Q: What does ωB97M-V//ωB97X-D3(BJ) give for gaseous ZnO (name: zinc monoxide) (remark: spin-contaminated)?
A: The zinc 4s content of the orbital vacated by vertical electron removal is 60 %, the oxygen 2p content of the orbital vacated by vertical electron removal is 26 %, the residual weight of the vertically ionized orbital after projecting out the occupied free-atom shells is 12 % and the rms radius of the orbital vacated by ionization without geometry relaxation is 1.7 Å.